Computed values

PET-OMat-S (machine-learned potential) run on Tl2MnCoBr6 (space group P-3m1), +2.25% biaxial strain in the (0001) plane finished: average volume per atom = 32.0 A^3/atom
DFT-r2SCAN run on SiGe (space group P3m1), -1% uniaxial strain along [0001] finished: total energy per atom referenced to zero strain = 1.223 meV/atom, uniaxial stress σ (positive in tension) = -1.760 GPa
PBEsol+D3(BJ) run on In₂GaAl₃N₆ (space group No. 156), pressure: 10 GPa finished: electron effective mass m* = 0.20 m0
DFT (LDA) run on Hf₂TiNbN₄ (space group No. 47) finished: theoretical bandgap = 0.00 eV